Calculated properties

When GeSe₂ (Fdd2) is calculated with r2SCAN meta-GGA, the cell parameter a is 12.43 angstrom, the unit-cell edge length b is 23.88 angstrom, the c is 7.386 angstrom, the ρ_calc is 4.193 g cm⁻³, the average nearest-neighbour interatomic distance is 2.368 angstrom and the min. Se–1NN distance is 2.363 angstrom. In experiments on GeSe2 (orthorhombic), the density is 4.345 g/cm³.
When In4BNP4 (R3m) (-1.2% uniaxial strain along [0001]) is calculated with r2SCAN meta-GGA, the cell parameter a is 3.875 angstrom, the c is 47.61 angstrom, the ρ_calc is 4.892 g cm⁻³, the average nearest-neighbour interatomic distance is 2.265 angstrom, the min. B–1NN distance is 1.931 angstrom and the longest B bond length in the first coordination shell is 1.931 angstrom.
When alpha-MnMoO4-type CrVO₄ (at 1.5 GPa) is calculated with r2SCAN meta-GGA, the cell parameter a is 9.769 angstrom, the unit-cell edge length b is 8.813 angstrom, the c is 6.812 angstrom, the ρ_calc is 3.967 g cm⁻³, the average nearest-neighbour interatomic distance is 1.745 angstrom and the min. Cr–1NN distance is 1.898 angstrom.
When Sc₅Sb₄Se (I4/m) is calculated with r2SCAN meta-GGA, the cell parameter a is 9.176 angstrom, the c is 5.828 angstrom, the ρ_calc is 5.352 g cm⁻³, the average nearest-neighbour interatomic distance is 2.868 angstrom, the min. Sc–1NN distance is 2.836 angstrom and the longest Sc bond length in the first coordination shell is 2.938 angstrom.
We ran r2SCAN meta-GGA on TlSe-type In₀.₅Ga₀.₅Te and found that its cell parameter a is 8.536 angstrom, its c is 6.786 angstrom, its ρ_calc is 5.907 g cm⁻³ and its average nearest-neighbour interatomic distance is 2.838 angstrom.
We ran DFT (PBEsol) on ordered Mg₀.₇₅Zn₀.₂₅O (Pmmm) (-1% biaxial strain in the (100) plane) and found that its cell parameter a is 3.009 angstrom, its unit-cell edge length b is 4.182 angstrom, its c is 5.914 angstrom, its ρ_calc is 4.514 g cm⁻³, its average nearest-neighbour interatomic distance is 2.089 angstrom and its min. O–1NN distance is 2.086 angstrom.
We ran r2SCAN+D3(BJ) on Bi₁₀Te₃ (R-3m) and found that its cell parameter a is 4.484 angstrom, its c is 78.77 angstrom, its ρ_calc is 8.981 g cm⁻³ and its average nearest-neighbour interatomic distance is 3.080 angstrom.
We ran r2SCAN+rVV10 on ordered Sn₀.₂₅Ge₀.₇₅Se₀.₇₅Te₀.₂₅ (Pm) (+1.2% biaxial strain in the (001) plane) and found that its cell parameter a is 4.782 angstrom, its unit-cell edge length b is 3.996 angstrom, its c is 11.04 angstrom, its ρ_calc is 5.516 g cm⁻³, its average nearest-neighbour interatomic distance is 2.620 angstrom and its min. Sn–1NN distance is 2.772 angstrom.